Simulation summary

GLLB-SC gives niningerite (magnesium sulfide) (-1% (001) biaxial strain) an electron effective mass m* of 0.39 m_e. MACE-MPA-0+D3(BJ) (machine-learned potential) gives MgZnSe₂ (#156) (ordered P3m1 structure with 38% unlike-atom pairs) an atomic volume of 24.5 Å³/atom. HSE06@PBE gives PbSiC₂ (#160) a computed band gap of 1.33 eV. MACE-MPA-0 (machine-learned potential) gives Zr₄CN₃ (#221) a G_VRH of 156.9 GPa, a VRH-averaged elastic modulus E of 388.2 GPa, a C11 of 498.4 GPa, a C12 of 119.8 GPa, a C44 of 138.4 GPa and a Voigt-Reuss-Hill Poisson ratio ν_VRH of 0.237. PBE+D3(BJ) gives Sn₂S₃Se (#156) an atomic volume of 23.3 Å³/atom. PBEsol predicts that PbFe2SnO6 (Fm-3m) has a net magnetic moment μ of 0.65 μB per atom. r2SCAN predicts that In2AlAs2Sb (Imm2) has a lowest Γ-point phonon frequency excluding acoustic modes (imaginary reported as negative) of 48.78 cm⁻¹. MACE-MPA-0 (machine-learned potential) gives CaMnTe₂ (#12) an atomic volume of 28.9 Å³/atom. PBE gives Tm2NiAu4In4 (P4/mmm) a formation energy of -0.34 eV atom⁻¹. LDA predicts that MgHg₂Zn₃Se₆ (#157) has an atomic volume of 24.1 Å³/atom. PET-OMAD-S (machine-learned potential) gives L12 Pt₃Zn (#221) a polycrystalline P-wave velocity of 4.062 km/s, a vt (polycrystal) of 1.938 km/s and a Debye temperature (elastic) of 266.0 K. PBEsol gives VCo2NiSi2 (Pmc21) a net magnetic moment μ of 0.29 μB per atom.